Q: What does DFT-LDA give for GaAl6P4As3 [R3m] (remark: doubtful: it includes the strain energy of another functional's geometry)?
A: The formation energy is -0.51 eV/atom.

Task: estimate the PET-OMat-S (machine-learned potential) result for BaPt2As [I-42d] (-1% uniaxial strain along [110]).
Answer: total energy per atom referenced to zero strain 0.200 meV/atom and uniaxial stress (tension positive) -0.222 GPa

Q: What does r²SCAN give for TaW2Ti [Imm2]?
A: The volume is 16.5 Å3/atom.

Task: estimate the MACE-MPA-0 (machine-learned potential) result for YZr2N3 [P-3m1].
Answer: VRH shear modulus G 130.3 GPa, E_Hill 324.5 GPa, C11 383.0 GPa, C12 117.3 GPa, C13 134.0 GPa and C33 372.2 GPa